Calculated properties

At the DFT (PBEsol) level, Sn2GeSi3N8 [R3m] shows a mean atomic volume of 10.2 Å^3/atom.